DFT results

Co7Ge2 (Cmcm); DFT (r2SCAN); ρ_calc 9.13 g/cc; energy relative to the most stable decomposition products 94 meV atom⁻¹; E_coh per atom 4.49 eV per atom; density of states at the Fermi energy 0.70 per eV per atom
Ti4Ca3SrO12 (Pm); DFT (r2SCAN); ρ_calc 4.31 g/cc; energy relative to the most stable decomposition products 10 meV atom⁻¹; E_coh per atom 6.48 eV per atom
SnKPS4 (P2_1); DFT (r2SCAN); ρ_calc 2.87 g/cc; energy relative to the most stable decomposition products -3 meV atom⁻¹; E_coh per atom 3.50 eV per atom; vs measured: SnKPS4 (phase not stated): density 3.011 g/cm³ (single crystal, 100 K, calculated from X-ray cell)
Zn6TaMg (Fm-3m); DFT (r2SCAN); ρ_calc 8.20 g/cc; energy relative to the most stable decomposition products 37 meV atom⁻¹; E_coh per atom 2.39 eV per atom; density of states at the Fermi energy 0.14 per eV per atom
Na2GeO3 (Cmc2_1); DFT (r2SCAN); ρ_calc 3.35 g/cc; energy relative to the most stable decomposition products -60 meV atom⁻¹; E_coh per atom 4.37 eV per atom; vs measured: density 3.31 g/cm³ (orthorhombic)
BiCsO3 (P6_3/mmc); r²SCAN+rVV10; ρ_calc 6.13 g/cc; energy relative to the most stable decomposition products 118 meV atom⁻¹; E_coh per atom 3.53 eV per atom
MoW3Sn4Ti6O32 (P1); r²SCAN+rVV10; ρ_calc 6.16 g/cc; energy relative to the most stable decomposition products 25 meV atom⁻¹
TiSi2O6 (Pbcn); DFT (r2SCAN); ρ_calc 3.22 g/cc; energy relative to the most stable decomposition products 35 meV atom⁻¹; E_coh per atom 6.52 eV per atom
Ta4NiMg3Bi2La2Sr4O24 (P-1); DFT (r2SCAN); ρ_calc 7.46 g/cc; E_coh per atom 6.20 eV per atom
BaSi2Se5 (I-42d); DFT (r2SCAN); ρ_calc 4.17 g/cc; energy relative to the most stable decomposition products -1 meV atom⁻¹; E_coh per atom 4.05 eV per atom
Hf8Ba7CsN16 (Amm2); DFT (r2SCAN); ρ_calc 7.86 g/cc; energy relative to the most stable decomposition products 47 meV atom⁻¹; E_coh per atom 5.93 eV per atom; density of states at the Fermi energy 0.27 per eV per atom
Al3GaO6 (Pna2_1); DFT (r2SCAN); ρ_calc 4.45 g/cc; energy relative to the most stable decomposition products 20 meV atom⁻¹; E_coh per atom 6.05 eV per atom
Zr3O (R-3c); DFT (r2SCAN); ρ_calc 6.68 g/cc; energy relative to the most stable decomposition products -13 meV atom⁻¹; E_coh per atom 6.50 eV per atom; density of states at the Fermi energy 0.34 per eV per atom
Al8Fe5 (R-3m); DFT (r2SCAN); ρ_calc 4.91 g/cc; energy relative to the most stable decomposition products 53 meV atom⁻¹; E_coh per atom 4.20 eV per atom; density of states at the Fermi energy 0.28 per eV per atom
Ti3HfC3N (Pm); DFT (r2SCAN); ρ_calc 7.31 g/cc; energy relative to the most stable decomposition products 38 meV atom⁻¹; E_coh per atom 7.25 eV per atom; density of states at the Fermi energy 0.21 per eV per atom
In2AuPdRh (Pmc2_1); r²SCAN+rVV10; ρ_calc 12.49 g/cc; energy relative to the most stable decomposition products 38 meV atom⁻¹; E_coh per atom 4.30 eV per atom; density of states at the Fermi energy 0.40 per eV per atom